crystal & space group & system & method & remark & net magnetic moment μ [μ_B/atom] & experiment \\
\hline
Mn2P2O7 & P21/c & +1.6% biaxial strain in the (001) plane & HSE06 hybrid DFT & not the ground state & 0.9 & - \\
Fe$_3$Co$_4$Ni$_2$Ga$_3$ & No. 164 & - & DFT (PBE) & - & 1.2 & - \\
NbFeC & No. 51 & - & DFT (PBE) & - & 0.0 & - \\
BiFePbO$_5$ & No. 12 & - & r2SCAN meta-GGA & - & 0.0 & - \\
1T-CrSe$_2$ & - & under uniaxial strain of +1% in the [11$\bar{2}$0] direction & rVV10 & - & 0.7 & - \\
CaCu5-type YNi$_5$ & - & - & AM05 & - & 0.2 & - \\
sigma-Ni$_2$P$_2$O$_7$ & - & -2% isotropic strain within the (001) plane & PBE+U & not the ground state & 0.4 & - \\
Rb$_2$MnSe$_2$O$_6$ & No. 166 & - & PBE+U & - & 0.0 & - \\
CoNi$_2$Cu & No. 10 & under uniaxial strain of -2.4% in the [010] direction & r2SCAN meta-GGA & - & 0.8 & - \\
CoNiCuAl & No. 216 & - & DFT (PBE) & not the ground state & 0.2 & - \\
CsRbMnO$_2$ & No. 19 & - & PBE+U & - & 0.0 & - \\
VSnPtSe$_6$ & No. 156 & +1% isotropic strain within the (0001) plane & rev-vdW-DF2 & - & 0.1 & - \\
Sr$_5$V$_4$O$_{15}$ & No. 164 & - & PBE+U & - & 0.0 & - \\
MnPdNi$_6$ & No. 123 & - & DFT (PBEsol) & - & 0.8 & - \\
MgCoAu & No. 38 & at 5 GPa & DFT (PBEsol) & - & 0.5 & - \\
MgMnF$_4$ & No. 65 & at the lattice parameters of MgCoF$_4$ & DFT (PBEsol) & - & 0.8 & - \\
Mn$_3$GaN & No. 221 & +1% isotropic strain within the (001) plane & DFT (PBEsol) & - & 0.6 & - \\
IrRhCo2 & Cm & +2% uniaxial strain along [010], other dimensions held & optB88-vdW & - & 0.6 & - \\
MnS$_2$ & No. 58 & +1.5% axial strain along [100] at fixed cross-section & DFT (PBEsol) & - & 0.0 & - \\
EuCd$_2$Ag$_3$ & No. 65 & at the lattice parameters of EuAg$_3$Au$_2$ & DFT (PBEsol) & - & 1.2 & - \\
CoNiCu$_2$ & No. 44 & under uniaxial strain of +1.5% in the [001] direction & DFT (PBE) & - & 0.5 & - \\
MnAu$_2$ & No. 139 & +1.6% isotropic strain within the (001) plane & optB86b-vdW & - & 1.3 & unstrained MnAu2 (tetragonal, I4/mmm): saturation moment per atom = 1.16 μB (in a saturating field, field-induced ferromagnetic state, extrapolated to infinite field and 0 K, magnetization) \\
Hg2CuTi-type Ti$_2$CoSi & - & - & LDA (VWN) & - & 0.7 & - \\
CrVO$_4$ & No. 74 & - & rSCAN & - & 0.5 & - \\